First-principles data

LaSiF in Cmcm
functional: r2SCAN meta-GGA
plasma frequency: 2.04 eV
rms Fermi velocity: 4.00 ×10⁵ m/s
resistivity times mean free path: 51.9 ×10⁻¹⁶ Ω m²
lowest plasma frequency: 0.65 eV
highest plasma frequency: 2.58 eV
resistivity times mean free path along best axis: 36.4 ×10⁻¹⁶ Ω m²

Ti₂WSi₆ in C222
functional: r2SCAN meta-GGA
plasma frequency: 3.70 eV
rms Fermi velocity: 5.32 ×10⁵ m/s
resistivity times mean free path: 21.9 ×10⁻¹⁶ Ω m²
lowest plasma frequency: 3.51 eV
highest plasma frequency: 3.98 eV
resistivity times mean free path along best axis: 20.6 ×10⁻¹⁶ Ω m²

Ca₂GaSn in Amm2
functional: r2SCAN meta-GGA
plasma frequency: 2.58 eV
rms Fermi velocity: 5.16 ×10⁵ m/s
resistivity times mean free path: 40.3 ×10⁻¹⁶ Ω m²
lowest plasma frequency: 1.35 eV
highest plasma frequency: 3.90 eV
resistivity times mean free path along best axis: 18.4 ×10⁻¹⁶ Ω m²

SmCH in C2/m
functional: r2SCAN meta-GGA
plasma frequency: 3.21 eV
rms Fermi velocity: 5.19 ×10⁵ m/s
resistivity times mean free path: 26.9 ×10⁻¹⁶ Ω m²
lowest plasma frequency: 2.49 eV
highest plasma frequency: 4.09 eV
resistivity times mean free path along best axis: 17.9 ×10⁻¹⁶ Ω m²

WCr2Ga in P4/mmm
functional: r2SCAN meta-GGA
plasma frequency: 2.69 eV
rms Fermi velocity: 4.68 ×10⁵ m/s
resistivity times mean free path: 34.3 ×10⁻¹⁶ Ω m²
lowest plasma frequency: 2.14 eV
highest plasma frequency: 2.93 eV
resistivity times mean free path along best axis: 29.2 ×10⁻¹⁶ Ω m²

RuTa3S6 in P6322
functional: r2SCAN meta-GGA
plasma frequency: 1.89 eV
rms Fermi velocity: 2.53 ×10⁵ m/s
resistivity times mean free path: 37.3 ×10⁻¹⁶ Ω m²
lowest plasma frequency: 1.44 eV
highest plasma frequency: 2.57 eV
resistivity times mean free path along best axis: 23.1 ×10⁻¹⁶ Ω m²

LaRh₂As₂ in C2/m
functional: r2SCAN meta-GGA
plasma frequency: 3.81 eV
rms Fermi velocity: 5.03 ×10⁵ m/s
resistivity times mean free path: 17.9 ×10⁻¹⁶ Ω m²
lowest plasma frequency: 3.40 eV
highest plasma frequency: 4.43 eV
resistivity times mean free path along best axis: 13.8 ×10⁻¹⁶ Ω m²

Ce₂CuS₄ in P2₁/m
functional: r2SCAN meta-GGA
plasma frequency: 2.38 eV
rms Fermi velocity: 2.94 ×10⁵ m/s
resistivity times mean free path: 43.8 ×10⁻¹⁶ Ω m²
lowest plasma frequency: 0.17 eV
highest plasma frequency: 4.10 eV
resistivity times mean free path along best axis: 14.8 ×10⁻¹⁶ Ω m²

Nb2V3Ru in R-3m
functional: r2SCAN meta-GGA
plasma frequency: 3.87 eV
rms Fermi velocity: 3.42 ×10⁵ m/s
resistivity times mean free path: 12.1 ×10⁻¹⁶ Ω m²
lowest plasma frequency: 3.65 eV
highest plasma frequency: 4.28 eV
resistivity times mean free path along best axis: 10.2 ×10⁻¹⁶ Ω m²

Y3Ir2PtSn3 in P-62m
functional: r2SCAN meta-GGA
plasma frequency: 3.72 eV
rms Fermi velocity: 5.17 ×10⁵ m/s
resistivity times mean free path: 19.7 ×10⁻¹⁶ Ω m²
lowest plasma frequency: 2.63 eV
highest plasma frequency: 5.25 eV
resistivity times mean free path along best axis: 9.90 ×10⁻¹⁶ Ω m²

Cu₃Ag in P1̄
functional: r2SCAN meta-GGA
plasma frequency: 8.37 eV
rms Fermi velocity: 11.2 ×10⁵ m/s
resistivity times mean free path: 8.04 ×10⁻¹⁶ Ω m²
lowest plasma frequency: 8.06 eV
highest plasma frequency: 8.56 eV
resistivity times mean free path along best axis: 7.70 ×10⁻¹⁶ Ω m²

Hg2SnS in P21/m
functional: r2SCAN+rVV10
plasma frequency: 2.93 eV
rms Fermi velocity: 8.03 ×10⁵ m/s
resistivity times mean free path: 48.9 ×10⁻¹⁶ Ω m²
lowest plasma frequency: 2.02 eV
highest plasma frequency: 3.47 eV
resistivity times mean free path along best axis: 37.8 ×10⁻¹⁶ Ω m²

V₄Mn₃Fe in Pmmm
functional: r2SCAN meta-GGA
plasma frequency: 4.49 eV
rms Fermi velocity: 4.07 ×10⁵ m/s
resistivity times mean free path: 11.7 ×10⁻¹⁶ Ω m²
lowest plasma frequency: 4.29 eV
highest plasma frequency: 4.69 eV
resistivity times mean free path along best axis: 11.4 ×10⁻¹⁶ Ω m²

Ag₄PdF₅ in I4/m
functional: r2SCAN meta-GGA
plasma frequency: 1.31 eV
rms Fermi velocity: 2.66 ×10⁵ m/s
resistivity times mean free path: 89.0 ×10⁻¹⁶ Ω m²
lowest plasma frequency: 0.68 eV
highest plasma frequency: 2.05 eV
resistivity times mean free path along best axis: 37.0 ×10⁻¹⁶ Ω m²

ScRh4In3 in I4/mmm
functional: r2SCAN meta-GGA
plasma frequency: 3.93 eV
rms Fermi velocity: 5.13 ×10⁵ m/s
resistivity times mean free path: 18.6 ×10⁻¹⁶ Ω m²
lowest plasma frequency: 3.12 eV
highest plasma frequency: 4.28 eV
resistivity times mean free path along best axis: 15.4 ×10⁻¹⁶ Ω m²

LaPd₂Zn₅ in Immm
functional: r2SCAN meta-GGA
plasma frequency: 5.24 eV
rms Fermi velocity: 6.55 ×10⁵ m/s
resistivity times mean free path: 12.5 ×10⁻¹⁶ Ω m²
lowest plasma frequency: 4.13 eV
highest plasma frequency: 5.90 eV
resistivity times mean free path along best axis: 9.78 ×10⁻¹⁶ Ω m²